Simulation summary

r²SCAN run on Au5In3 (Cmmm) finished: ρ × λ (worst axis) = 11.5 ×10⁻¹⁶ Ω m²
r²SCAN run on La3Ru2In2 (Pnma, No. 62) finished: ρ × λ (worst axis) = 85.8 ×10⁻¹⁶ Ω m²
r²SCAN run on ScRhAu4 (C2/m, No. 12) finished: ρ × λ (worst axis) = 16.9 ×10⁻¹⁶ Ω m²
r²SCAN run on Ba2Pt6SbP (C2/m) finished: ρ × λ (worst axis) = 25.0 ×10⁻¹⁶ Ω m²
r²SCAN run on Ca2Rh3Si (P6_3/mmc, No. 194) finished: ρ × λ (worst axis) = 19.8 ×10⁻¹⁶ Ω m²
r²SCAN run on Hf4TiPd (P4/mmm, No. 123) finished: ρ × λ (worst axis) = 19.7 ×10⁻¹⁶ Ω m²
r²SCAN run on Cu4As (I4/m, No. 87) finished: ρ × λ (worst axis) = 12.3 ×10⁻¹⁶ Ω m²
r²SCAN run on Ti2NbCu2Zn2 (C2/m, No. 12) finished: ρ × λ (worst axis) = 37.4 ×10⁻¹⁶ Ω m²
r²SCAN run on YPdPtSi2 (P4/nmm, No. 129) finished: ρ × λ (worst axis) = 21.2 ×10⁻¹⁶ Ω m²
r²SCAN run on Sr6Rh2Ag (P-31m, No. 162) finished: ρ × λ (worst axis) = 40.8 ×10⁻¹⁶ Ω m²
r²SCAN+rVV10 run on BaCa3Ni (Pmn2_1, No. 31) finished: ρ × λ (worst axis) = 61.1 ×10⁻¹⁶ Ω m²
r²SCAN run on BaScOsO6 (P312, No. 149) finished: ρ × λ (worst axis) = 157 ×10⁻¹⁶ Ω m², transport spin polarization Pt = 100 %
r²SCAN run on Ni2VGa (P4/mmm) finished: ρ × λ (worst axis) = 13.2 ×10⁻¹⁶ Ω m², transport spin polarization Pt = 47 %
r²SCAN run on PdPt2Zn8 (Immm) finished: ρ × λ (worst axis) = 17.2 ×10⁻¹⁶ Ω m²
r²SCAN run on AgZn7Al12 (R-3, No. 148) finished: ρ × λ (worst axis) = 11.0 ×10⁻¹⁶ Ω m²
r²SCAN run on Y2Ru2Sn2C (C2/m, No. 12) finished: ρ × λ (worst axis) = 33.8 ×10⁻¹⁶ Ω m²
r²SCAN run on Y2Ni2Si3 (Cmcm, No. 63) finished: ρ × λ (worst axis) = 38.5 ×10⁻¹⁶ Ω m²
r²SCAN run on Sr4Mg3 (I4/mmm, No. 139) finished: ρ × λ (worst axis) = 22.0 ×10⁻¹⁶ Ω m²
r²SCAN run on MgIrO4 (Pnc2, No. 30) finished: ρ × λ (worst axis) = 363 ×10⁻¹⁶ Ω m²
r²SCAN run on CoNiZn2 (I4/mmm) finished: ρ × λ (worst axis) = 20.9 ×10⁻¹⁶ Ω m²
r²SCAN run on ZrRh2Au (P4/mmm, No. 123) finished: ρ × λ (worst axis) = 15.5 ×10⁻¹⁶ Ω m², transport spin polarization Pt = -19 %
r²SCAN run on Sc3Cu2Zn3 (P-62m, No. 189) finished: ρ × λ (worst axis) = 28.8 ×10⁻¹⁶ Ω m²
r²SCAN run on ScFePt6 (P4/mmm, No. 123) finished: ρ × λ (worst axis) = 14.1 ×10⁻¹⁶ Ω m², transport spin polarization Pt = 12 %
r²SCAN run on CaMg4Zn2 (R-3m) finished: ρ × λ (worst axis) = 17.3 ×10⁻¹⁶ Ω m²
r²SCAN run on ScPd8 (I4/mmm) finished: ρ × λ (worst axis) = 9.53 ×10⁻¹⁶ Ω m²
r²SCAN run on Ca3RhSn (Fmmm, No. 69) finished: ρ × λ (worst axis) = 47.4 ×10⁻¹⁶ Ω m²
r²SCAN run on UOTe (P4/nmm) finished: ρ × λ (worst axis) = 205 ×10⁻¹⁶ Ω m², transport spin polarization Pt = 35 %
r²SCAN+rVV10 run on Ta3WTe2S6 (Imm2, No. 44) finished: ρ × λ (worst axis) = 926 ×10⁻¹⁶ Ω m²
r²SCAN run on CaLa2Pd4Al3 (P-4m2) finished: ρ × λ (worst axis) = 39.0 ×10⁻¹⁶ Ω m²
r²SCAN run on Ni2Cu (I4/mmm, No. 139) finished: ρ × λ (worst axis) = 13.6 ×10⁻¹⁶ Ω m²
r²SCAN run on Ag2PO4 (I4/mmm) finished: ρ × λ (worst axis) = 43.1 ×10⁻¹⁶ Ω m², transport spin polarization Pt = -38 %
r²SCAN run on palladium monogermanide (P6_3/mmc, No. 194) finished: ρ × λ (worst axis) = 9.16 ×10⁻¹⁶ Ω m²